r2SCAN run on HfIrCu (#63) finished: first-shell Ir bond distance (max.) = 3.108 Å
r²SCAN+rVV10 run on LuAl2N3 (#44) finished: orientationally averaged effective hole mass (harmonic average) = 1.571 m0
r2SCAN run on BaSrLa4Ca2O10 (#97) finished: ΔHf = -3.23 eV/atom
r2SCAN run on KTlS (#156), using the RbTlS cell parameters finished: average nearest-neighbor distance = 2.965 Å, K-site bond length averaged over the 3 nearest neighbours = 3.090 Å